DFT results

Within PBEsol, HgBiSb in C2/m is found to have a lattice constant a of 6.249 Å, a lattice constant b of 6.249 Å, a lattice constant c of 9.074 Å, a density of 9.960 g/cm³, a mean distance to the nearest neighbour of 2.960 Å and a β of the conventional cell of 90.48 °.
Within r2SCAN, InTlS in No. 12 is found to have a volume of 28.4 Å³ per atom.
In4Cu2AsPSe4 in No. 21 was studied in PET-OMAD-S (machine-learned potential), where its bulk modulus equals 59 GPa.
Within LDA, AlTi4 in No. 139 is found to have a density of states within about 0.2 eV of the Fermi level of 1.349 states/eV per atom.
Ta (tantalum) in No. 223 was studied in r2SCAN, where its density of states within about 0.2 eV of the Fermi level equals 0.758 states/eV per atom.
Within r2SCAN, Pt2Nb3TaSi4 in No. 8 is found to have a density of states within about 0.2 eV of the Fermi level of 0.322 states/eV per atom.
Within HSE06, ScInC3N6 in Cm (on the lattice of YScC3N6) is found to have a computed smallest direct gap of 3.054 eV and a median energy of the optical transitions of 7.429 eV.
Within r2SCAN, Y6ScInN8 in P2/m (-1.5% biaxial strain in the (100) plane, other dimensions held) is found to have an energy relative to the unstrained cell of 9.168 meV/atom and a mean in-plane stress, positive in tension of -6.929 GPa.